First-principles data

Compound  Symmetry  Case  Method  Remark  Ionization potential (IP) [eV]
MgCd7Te8  F-43m, no. 216  (1 1 0) slab, MgCd3Te4-terminated, with Cd4Te4 beneath, from the bulk band edges  HSE  -  5.82
tricalcium borate  R-3c, no. 167  (10-11) slab, O-terminated, with CaBO beneath, from the bulk band edges  HSE  -  4.79
Ga2Ge2O7  P21/c  (100) surface, ending in O over Ga, from the bulk band edges  HSE  -  9.87
skutterudite IrP3  Im-3  (100) surface, ending in half a plane of P over P and Ir, from the bulk band edges  r²SCAN  -  4.68
MgMnGa2O6  R3, no. 146  (10-17) slab, O-terminated, with Mg (out of MgGa), O and Mn beneath, from the bulk band edges  HSE  -  8.11
GeNTe  C2/m, no. 12  (0 2 3) slab, N-terminated, with a half-occupied layer of Te and N beneath, from the bulk band edges  HSE  -  4.38
calcium fluorotitanate  Fm-3m, no. 225  (1 0 0) slab, F-terminated, with CaTiF4 beneath, from the bulk band edges  HSE  -  11.09
Ba2CoO4  Pnma, no. 62  (1 0 1) slab, terminated by 2 O, with Ba beneath, from the bulk band edges  r2SCAN+U  -  4.73
SrCa8Sb6  R-3, no. 148  (10-10) slab, SrCa8Sb6-terminated, with SrCa8Sb6 beneath, from the bulk band edges  HSE  -  3.99
HgZnTe2  P-4m2, no. 115  (1 0 0) slab, terminated by a half-occupied layer of ZnTe, with HgTe beneath, from the bulk band edges  r2SCAN+rVV10  -  5.28
TaVO5  Pnma  (101) surface, ending in O over 2 O and V, from the bulk band edges  r²SCAN  -  9.53
RbY(SeO3)Cl2  P-1, no. 2  (0 1 1) slab, Cl-terminated, with O beneath, from the bulk band edges  HSE  -  8.26
LiEu4(CN2)3I3  P63/mmc, no. 194  (11-21) slab, N-terminated, with Eu2I beneath, from the bulk band edges  r²SCAN  -  2.33
SnSbBS4  P21  (10-1) surface, ending in Sn over S, from the bulk band edges  r2SCAN+rVV10  -  5.50
CaMo2O4  Fd-3m, no. 227  (3 1 1) slab, terminated by O (out of 3 O), with Mo beneath, from the bulk band edges  HSE  -  4.32
BaDyCuTe3  Cmcm  (011) surface, ending in Cu over Te, from the bulk band edges  HSE  4f levels left out  5.31